Calculations on the CaAl2Si2-type Cd2BaAs2(10-11) surface (film 6.9 angstroms in thickness) with HSE06@PBE yield an ionization potential of 4.5 eV. With HSE03, we obtain for the (110) surface of YScN2 in P4/mmm (7.1 Å film) an ionization potential of 3.6 eV. Calculations on a freestanding sheet of SnPbO2 in #119 (thickness of 2 layers) with HSE06 yield an ionization potential of 4.7 eV. Calculations on the ilmenite NbNaO3(10-11) surface (film 17.9 angstroms in thickness) with HSE06+D3(BJ) yield an ionization potential of 7.6 eV.